Computed values

one added water molecule (whole or as two hydroxyls) in amorphous In-Ga-Zn oxide (In:Ga:Zn = 1:2:1), mean over sites beside voids by HSE06 (remark: a learned potential made the glass; not checked against measurements, and a related check on crystals missed) -> dissociation energy ΔE_diss (intact molecule → two hydroxyls) -0.53 eV
one excess H2O in molecular or dissociated (2 OH) form in a-InGaZnO (In/Ga/Zn = 5/1/6), at a site beside a void where it rests at charge 0 as two hydroxyls, with O bonded to Zn at 2.06 Å, In at 2.23 Å, In at 2.42 Å, and O bonded to Zn at 1.93 Å, Zn at 1.98 Å, Zn at 2.13 Å by HISS (remark: a learned potential made the glass; not checked against measurements, and a related check on crystals missed; one site in one model) -> dissociation energy ΔE_diss (intact molecule → two hydroxyls) -1.19 eV
one excess H2O in molecular or dissociated (2 OH) form in a-InGaZnO (In/Ga/Zn = 1/3/6), at a site beside a void where it rests at charge 0 as two hydroxyls, with O bonded to Zn at 1.93 Å, Zn at 1.93 Å, and O bonded to Ga at 1.86 Å, Zn at 1.92 Å by HISS (remark: a learned potential made the glass; not checked against measurements, and a related check on crystals missed; one site in one model; includes a lasting rearrangement of the glass) -> dissociation energy ΔE_diss (intact molecule → two hydroxyls) -0.84 eV
one added water molecule (whole or as two hydroxyls) in amorphous InGaZnO4 of low density (5.24 g/cm³), at a site beside a void where it rests at charge 0 as two hydroxyls, with O bonded to Zn at 2.04 Å, In at 2.15 Å, In at 2.61 Å, and O bonded to Zn at 1.90 Å, Zn at 2.00 Å by HISS (remark: a learned potential made the glass; not checked against measurements, and a related check on crystals missed; one site in one model) -> dissociation energy ΔE_diss (intact molecule → two hydroxyls) -0.62 eV